DFT results

(2×1) Si(100) with Br on every dimer atom, one each, etch step (*Si)SiBr3 + *Si-Br → *Si-*Si + SiBr4(g), where the two that stay were already bonded before the step (SiBr4 leaving, with a neighbour's Br; once the site has reacted with 2 HBr), periodic surface cell, 1.18 nm² in area by rev-vdW-DF2//r²SCAN+rVV10 (remark: r2SCAN+rVV10 missed its lab check on barriers; includes the strain of a crowded layer; its electronic state is in doubt) -> activation energy 0.49 eV, reverse barrier from the adsorbed products 0.63 eV, overall barrier including desorption (largest rise from any state to a later one) 0.55 eV
Si-substituted In2O3 (Ia-3, 3.12% of In atoms replaced, dopant density 9.5×10²⁰ cm⁻³), ordered array of neutral impurities, 6 nearest-neighbor O, pure host's r2SCAN lattice, local symmetry -3, spin-orbit coupling neglected by TASK on r²SCAN geometries (remark: not checked against measurements; another form is close in energy, and other methods may prefer it) -> energy of the lowest VBM-derived level in the doped crystal relative to the undoped VBM -0.304 eV, spectral weight of the lowest sublevel of the split valence band edge 8 %, ΔE on doping of the 2nd-lowest split VBM level 0.034 eV, Bloch spectral weight of the second level of the split VBM in order of increasing energy 82 %
wurtzite gallium(III) nitride, Ni(i), lowest-energy configuration for each charge state by DFT (r2SCAN) (remark: not checked against measurements) -> Ω_rel at q = 0 13.3 Å3, slope of the defect formation energy versus biaxial strain in the (001) plane (tensile positive) for charge state 0 -258 meV/%, strain sensitivity of the defect formation energy under [100] uniaxial tensile stress, signed minimum over orientations (q = 0) -102 meV/%, dE_f/dε for uniaxial stress ∥ [100] (ε > 0 in tension, q = 0, max. over orientations) -58 meV/%
Hf0.5Zr0.5O2:La (Pca2₁, 6.25% cation-site substitution, 1.56% of O sites vacant for charge balance), 0 GPa, Hf15Zr15La2O63 quasirandom supercell, single configuration by DFT (r2SCAN) -> mean static k value at fixed strain 24.7, κ along the long axis a (static, fixed strain) 21.7, κ along b (static, fixed strain) 25.9, static k value along the polar c axis at fixed strain 26.5
Cu(dmap)2 adsorbed on Al-terminated θ-CuAl2(001) precovered with 15.9 Al per nm², 1.83 nm² cell, dmap: 1-dimethylamino-2-propoxide by r²SCAN+rVV10//rev-vdW-DF2 (remark: the same calculation in rev-vdW-DF2 missed its lab check on clean surfaces; an adsorbed state may be short-lived) -> chemisorption or physisorption energy (negative if bound) -4.43 eV, shift in adsorption energy vs. the clean surface (positive if weaker) 0.18 eV
gas-phase dissociation SiHMe3⁺ → SiMe3 + H⁺ by ωB97M-V//ωB97X-D3(BJ) (remark: not checked against measurements) -> dissociation energy D_0 7.88 eV
plasma-free ALD of iridium on (111)-oriented iridium using cyclopentadienyliridium dicarbonyl and then O3, doses: 10 Pa for 2 s then 100 Pa for 10 s, with 5 s purges by a mean-field microkinetic model on optB88-vdW//rev-vdW-DF2 (worse than guessing on published processes) (remark: this model missed its lab check; the precursor already loosens a ligand as it lands; the model has no sink for the precursor's carbon, so any that stays limits growth; saturation is unsure, as dense layers rebuild the surface; self-limited growth) -> net Ir atom uptake per ALD cycle at 300 °C 4.8 atoms/nm²
α-cristobalite SiO2(101) with 4.9 single silanols per nm², reaction O-H* + SiMe3(NC4H8) → O-SiMe3* + pyrrolidine (first ligand exchange), 1.63 nm² cell by rev-vdW-DF2//r²SCAN+rVV10 (remark: not checked against measurements; includes a rearrangement after desorption; the by-product is still bonded) -> energy required to desorb the gaseous product -0.27 eV
loss of a single Cl ligand (Al(acac)Cl2* → Al(acac)Cl* + Cl*) on NiAl(110) with mixed Al/Ni termination, acac: acetylacetonate by r²SCAN+rVV10//rev-vdW-DF2 (remark: the same calculation in rev-vdW-DF2 missed its lab check) -> intrinsic activation energy of the surface step, from the adsorbed reactant 0.03 eV, saddle-point energy with respect to the gaseous reactant -1.11 eV
aqueous-phase Sn–O bond scission by HF + H3O⁺ in the SnO2 model cluster Sn(OH)2F-OSn(OH)3, alternative to the lowest reaction path found, bond from metal to entering group formed first, 3 extra explicit waters, c(etchant) = 1 mol/L, etchant fragments already together by PBE0-D3(BJ)/SMD//B3LYP-D4 (remark: this method missed its lab check; the vibrations don't confirm a saddle; the metal has fewer neighbors than in many solids, so may react far more easily than its film; the metal may hold too few waters; ωB97M-V's barriers on metals are below measured ones; forms with a further bridge, which can be much lower, were left out) -> largest free energy barrier at 25 °C measured from the reactants or any preceding minimum 63.8 kJ mol⁻¹
the (33-61) twin boundary in WC-type WC by DFT (r2SCAN) (remark: not checked against measurements) -> interfacial work of separation 4.20 J/m^2
the reaction Si2H6* + Cl* → SiH3SiH2* + HCl* on Mo/Si-terminated tetragonal MoSi2(110) by rev-vdW-DF2 -> stretched Si-H bond length in the TS geometry (bond breaking) 2.56 Å, TS H···Cl distance (bond formation) 1.33 Å, abs(ν_imag) at the TS, rigid slab 62 cm-1, transition-state net Bader charge of the adsorbate -0.49 e, ΔZPE‡ (forward) -0.05 eV
one Li atom on free-standing graphene with a single C vacancy under 2% biaxial tensile strain, adatom at its binding site by r²SCAN+rVV10 -> QTAIM charge of Li 0.90 e, μ_Li (Hirshfeld) 0.09 μB, net spin magnetization 3 μB, shortest Li-C distance 2.09 Å
gaseous As2H4⁻, doublet, anion of: diarsane by ωB97X-D3(BJ) -> zero-point energy correction 0.768 eV, lowest harmonic vibrational frequency 36 cm-1, largest harmonic wavenumber 2202 cm-1
O-atom loss on electron ionization of gaseous VO(OH)2 (products: V(OH)2⁺ + O + 2 e⁻) by CCSD(T)//ωB97X-D3(BJ) (remark: not checked against measurements; some of this molecule's thresholds have a large triples correction) -> reaction threshold energy from thermochemistry at 0 K 13.92 eV
gas-phase dissociation SnMe3(SiMe3)⁻ → SnMe3⁻ + SiMe3 by ωB97M-V//ωB97X-D3(BJ) (remark: not checked against measurements; the ion is at best metastable) -> dissociation energy D_0 0.81 eV
AlH(CH3)2* → Al(CH3)2* + H* on the Al-terminated RuAl(100) surface by optB88-vdW//rev-vdW-DF2 (remark: the same calculation in rev-vdW-DF2 missed its lab check) -> intrinsic activation energy of the surface step, from the adsorbed reactant 1.05 eV, saddle-point energy with respect to the gaseous reactant -0.92 eV
adsorbed C6H6 on Ru(10-15) by rev-vdW-DF2 -> closest C(ads)–Ru(surf) contact 2.15 Å, longest C–C bond in the adsorbed species 1.47 Å
gaseous MnOCl, name: chlorooxomanganese by ωB97M-V//ωB97X-D3(BJ) (remark: spin-contaminated) -> O 2p contribution to the hole orbital after ionisation without geometry relaxation 79 %, Mn 3d contribution to the hole orbital after ionisation without geometry relaxation 13 %, Cl 3p contribution to the hole orbital after ionisation without geometry relaxation 6 %, hole-orbital RMS radius (vertical ionisation) 1.4 Å
A15 V3Sb, relaxed using the r2SCAN functional by r²SCAN + Boltzmann transport with a constant mean free path (remark: this method missed its lab check; the bands' parts of the mean Hall coefficient nearly cancel, so unequal scattering could change even its sign) -> effective carrier density derived from the magnitude of the averaged Hall coefficient at 295 K 0.874 ×10²² cm⁻³, ratio of Hall mobility to mean free path (in nm) at 295 K 2.30 cm²/(V s)
planar-constrained hexagonal h-GaN with 12.5% of the cations replaced by Mg and 12.5% by Zr, 0 GPa, Ga36Mg6Zr6N48 quasirandom supercell, single configuration by r²SCAN+rVV10 -> crystal volume per cation-sublattice site 23.14 Å3, c/a 1.366
zinc-blende GeSi (F-43m), Ga on Si's site, ordered model, charge -1, no free-carrier scattering, 1e20 defects/cm³ by HSE06 (partly with r²SCAN force constants) + T-matrix and Boltzmann transport (remark: the same calculation in r2SCAN missed its lab check on dopants that give free carriers; the real, disordered material conducts heat much less well) -> average phonon-defect relaxation rate 1/τ at 0.5 THz, mass mismatch only 0.0032 ns⁻¹, average phonon-defect relaxation rate 1/τ at 1 THz, mass mismatch only 0.057 ns⁻¹, average phonon-defect relaxation rate 1/τ at 1.5 THz, mass mismatch only 0.36 ns⁻¹, average phonon-defect relaxation rate 1/τ at 2 THz, mass mismatch only 1.9 ns⁻¹, average phonon-defect relaxation rate 1/τ at 3 THz, mass mismatch only 20 ns⁻¹, average phonon-defect relaxation rate 1/τ at 4 THz, mass mismatch only 10 ns⁻¹
m-zirconium dioxide, F(O)–Si(Zr) center, O site (3 × Zr, 2.05–2.16 Å), q = +1 by DFT (r2SCAN) -> Bader charge of one O atom 3.8 Å from the defect center (lower value of the 2 types at that distance) -1.36 e, average Bader charge of 2 O atoms 3.8 Å from the defect center (higher-valued of 2 types at that distance) -1.30 e, net atomic charge from Bader analysis for one Zr atom 3.9 Å from the center of the defect 2.67 e, net atomic charge from Bader analysis for one O atom 4.2 Å from the center of the defect -1.35 e
wurtzite zinc(II) oxide (P63mc), F(O)–V(Zn) center, net charge +1, S = 1 spin state, roughly Cs-symmetric by PBEsol on HSE06 geometries -> net unpaired spin on all fluorine atoms combined 0.00 electrons, net unpaired spin on all oxygen atoms combined 1.72 electrons, net unpaired spin on all zinc atoms combined 0.28 electrons